{"compound": "TaCo5Al4(101) surface", "space_group": "P4/mmm, No. 123", "system": "8.2 Å thick film", "method": "optB86b-vdW", "work function [eV]": 4.3}
{"compound": "rhombohedral PrAlO3(11-20) surface", "system": "5.3 Å thick film", "method": "TASK", "largest spin moment on one atom [μB]": 1.848}
{"compound": "ZrTi2Sn2S10", "space_group": "P3m1, No. 156", "method": "rVV10", "calculated widest gap near the Fermi level [eV]": 0.360, "calculated gap between filled and empty levels [eV]": 0.360}
{"compound": "CoPtCu3", "space_group": "Cm", "method": "DFT (PBEsol)", "volume [Å³/atom]": 12}
{"compound": "AgNbSeS2", "space_group": "Cmc21, No. 36", "method": "DFT (LDA)", "density of states within about 0.4 eV of the Fermi level [states/eV per atom]": 0.142}
{"compound": "ordered AlP0.2Sb0.8(11-20) surface", "space_group": "R3m, No. 160", "system": "8.5 Å thick film", "method": "hybrid DFT (HSE06)", "calculated smallest direct gap [eV]": 1.750}
{"compound": "Ta4CrMo5C4N6", "space_group": "P3m1, No. 156", "system": "near pair", "method": "DFT (PBEsol)", "remark": "doubtful: the cells may differ in a second way, such as a distortion that only some of them made, so their differences needn't come from the stated change", "interaction energy of the pair (negative for attraction) [eV]": -0.130}
{"compound": "Ir3Si(101) surface", "space_group": "I4/mcm, No. 140", "system": "6.6 Å thick film", "method": "vdW-DF2", "work function [eV]": 5.1}
{"compound": "RhPO5", "space_group": "C2/c", "system": "neutral O vacancy (site 1 of 3), 28-atom cell", "method": "DFT (r2SCAN)", "density of states within about 0.4 eV of the Fermi level [states/eV per atom]": 0.350, "spin polarisation near the Fermi level [%]": -40.14, "net spin moment of the cell [μB]": 3.992, "largest spin moment on one atom [μB]": 0.689}
{"compound": "AgSbS", "space_group": "Pnma, No. 62", "method": "DFT (r2SCAN)", "calculated smallest direct gap [eV]": 0.346}
{"compound": "Hf4AlP(100) surface", "space_group": "I422, No. 97", "system": "6.5 Å thick film", "method": "MS1", "remark": "doubtful: it includes the strain energy of another functional's geometry", "surface energy [J/m2]": 2.4}
{"compound": "LaAl2Sn2", "space_group": "Fmmm, No. 69", "method": "DFT (PBEsol)", "remark": "doubtful: the cell's symmetry or starting geometry may have kept it from a lower structure", "lattice constant a [Å]": 5.993, "lattice constant b [Å]": 5.990, "lattice constant c [Å]": 13.60}